First-principles data

crystal & system & functional & remark & minimum energy thermochemically required for the reaction at 0 K [eV] \\
\hline
gas-phase dissociative ionization e⁻ + SiMe3(acac) → SiMe3⁺ + acac + 2 e⁻ & acac: acetylacetonato & r2SCAN-D4//ωB97X-D3(BJ) & not checked against measurements & 10.25 \\
the gas-phase ion-pair formation e⁻ + LaMe2 → LaMe⁺ + CH3⁻ + e⁻ & - & B2GP-PLYP-D3(BJ)//ωB97X-D3(BJ) & not checked against measurements & 8.00 \\
gas-phase ion-pair formation e⁻ + α-terpinene → C9H13⁺ (SMILES C[CH]C1=CC=C(C)CC1) + CH3⁻ + e⁻ & parent molecule: 1-isopropyl-4-methyl-1,3-cyclohexadiene & CCSD(T)//ωB97X-D3(BJ) & not checked against measurements & 9.21 \\
dissociative electron capture by gaseous NbFCl to give NbF + Cl⁻ & - & r2SCAN-D4//ωB97X-D3(BJ) & not checked against measurements & 1.52 \\
gas-phase ion-pair formation e⁻ + ZnMe(NHMe) → Zn(NHMe)⁺ + CH3⁻ + e⁻ & - & CCSD(T)//ωB97X-D3(BJ) & not checked against measurements; a ground state's spin is unsure; spin-contaminated & 11.02 \\
fragmentation of a free AgS molecule into the Ag⁻ anion and atomic sulfur upon electron capture & - & r2SCAN-D4//ωB97X-D3(BJ) & not checked against measurements & 1.22 \\
gas-phase dissociative ionization e⁻ + SbH2(OiPr) → SbH(OiPr) + H⁺ + 2 e⁻ & - & CCSD(T)//ωB97X-D3(BJ) & not checked against measurements & 16.32 \\
SiCl$_3$⁻ formation from gaseous Hf(SiCl$_3$)Cl$_3$ by electron-induced ion-pair dissociation, leaving HfCl$_3$⁺ & - & r2SCAN-D4//ωB97X-D3(BJ) & not checked against measurements & 7.68 \\
gas-phase dissociative electron attachment e⁻ + AlMe3(C2H4) → AlMe2(C2H4) + CH3⁻ & - & r2SCAN-D4//ωB97X-D3(BJ) & not checked against measurements & 2.45 \\
the gas-phase dissociative electron attachment e⁻ + SO2(OH) → SO(OH) + O⁻ & - & ωB97M-V//ωB97X-D3(BJ) & not checked against measurements & 2.24 \\
reaction MoO$_2$I$_2$(g) + e⁻ → MoO$_2$I⁺(g) + I⁻(g) + e⁻ & - & ωB97M-V//ωB97X-D3(BJ) & not checked against measurements & 8.85 \\
the gas-phase dissociative ionization e⁻ + SnMeF → SnMe⁺ + F + 2 e⁻ & - & CCSD(T)//ωB97X-D3(BJ) & not checked against measurements & 11.88 \\
gas-phase dissociative electron attachment e⁻ + Hacac → CH3C(CH)OH + CH3CO⁻ & parent molecule: acetylacetone (enol) & CCSD(T)//ωB97X-D3(BJ) & not checked against measurements & 4.25 \\
the gas-phase dissociative ionization e⁻ + RuH2(CO) → RuH2 + CO⁺ + 2 e⁻ & - & r2SCAN-D4//ωB97X-D3(BJ) & not checked against measurements & 16.66 \\
dissociative electron capture by gaseous GeFI to give GeF + I⁻ & - & r2SCAN-D4//ωB97X-D3(BJ) & not checked against measurements & -0.04 \\
dissociative attachment of a free electron to SeO$_2$Cl (gas phase, products SeO$_2$⁻ and Cl) & - & r2SCAN-D4//ωB97X-D3(BJ) & not checked against measurements & -0.99 \\
gas-phase ion-pair formation e⁻ + Mo(NtBu)2(NMe2)2 → Mo(NtBu)(NMe2)2⁻ + NtBu⁺ (rearranged) + e⁻ & - & B2GP-PLYP-D3(BJ)//ωB97X-D3(BJ) & not checked against measurements; the double hybrid and the other functionals disagree & 10.90 \\
the gas-phase dissociative ionization e⁻ + WF2Cl2 → WF2Cl + Cl⁺ + 2 e⁻ & - & PBE0-D3(BJ)//ωB97X-D3(BJ) & not checked against measurements & 16.70 \\
the gas-phase ion-pair formation e⁻ + HfCl(OMe) → Hf(OMe)⁺ + Cl⁻ + e⁻ & - & CCSD(T)//ωB97X-D3(BJ) & not checked against measurements; the spin-orbit correction may lower a closed shell slightly too much; spin-contaminated & 7.86 \\
gas-phase dissociative electron attachment e⁻ + GeMeF → GeMe + F⁻ & - & r2SCAN-D4//ωB97X-D3(BJ) & not checked against measurements & 2.15 \\
dissociative (e,2e) reaction of gas-phase AlH(SiH$_3$) leading to neutral Al(SiH$_3$) and the H⁺ ion & - & B2GP-PLYP-D3(BJ)//ωB97X-D3(BJ) & not checked against measurements & 15.71 \\
the gas-phase ion-pair formation e⁻ + SiCl(NH2)2 → SiCl(NH2)⁺ + NH2⁻ + e⁻ & - & B2GP-PLYP-D3(BJ)//ωB97X-D3(BJ) & not checked against measurements & 10.75 \\
the gas-phase dissociative ionization e⁻ + ZrCp(NH2)2 → ZrCp(NH2)⁺ + NH2 + 2 e⁻ & - & r2SCAN-D4//ωB97X-D3(BJ) & not checked against measurements & 9.96 \\
gas-phase dissociative electron attachment e⁻ + MoCpH(CO) → MoH(CO)⁻ + Cp & - & ωB97M-V//ωB97X-D3(BJ) & not checked against measurements; a ground state's spin is unsure & 3.05 \\
gas-phase dissociative ionization e⁻ + Mo(NtBu)2(NMe2) → Mo(NtBu)(NMe2)⁺ + NtBu + 2 e⁻ & - & PBE0-D3(BJ)//ωB97X-D3(BJ) & not checked against measurements; a ground state's spin is unsure & 10.84 \\
the gas-phase ion-pair formation e⁻ + ZnEt(CF3) → ZnEt⁺ + CF3⁻ + e⁻ & - & ωB97M-V//ωB97X-D3(BJ) & not checked against measurements & 8.38 \\
dissociative electron capture by gaseous C$_2$H$_5$Cl to give CH$_2$ClCH$_2$ + H⁻ & parent molecule: chloroethane & B2GP-PLYP-D3(BJ)//ωB97X-D3(BJ) & not checked against measurements & 3.70 \\
gas-phase dissociative ionization e⁻ + HNsBu2 → CH3CH2CHNHCH(CH3)CH2CH3⁺ + CH3 + 2 e⁻ & parent molecule: di-sec-butylamine & r2SCAN-D4//ωB97X-D3(BJ) & - & 8.08 \\
the gas-phase ion-pair formation e⁻ + NCl2Br → NClBr⁺ + Cl⁻ + e⁻ & - & ωB97M-V//ωB97X-D3(BJ) & not checked against measurements & 7.76 \\
the gas-phase dissociative ionization e⁻ + Fe(C4H6)(CO)2 → Fe(CO)2⁺ + 1,3-C4H6 + 2 e⁻ & ligand: butadiene & ωB97M-V//ωB97X-D3(BJ) & not checked against measurements; a ground state's spin is unsure & 8.22 \\
dissociative electron capture by gaseous ReO(OH) to give Re(OH) + O⁻ & - & B2GP-PLYP-D3(BJ)//ωB97X-D3(BJ) & not checked against measurements & 5.50 \\
gas-phase dissociative ionization e⁻ + Mo(NtBu)(NH2)2 → Mo(NH2)2⁺ + NtBu + 2 e⁻ & - & ωB97M-V//ωB97X-D3(BJ) & not checked against measurements; a ground state's spin is unsure & 11.29 \\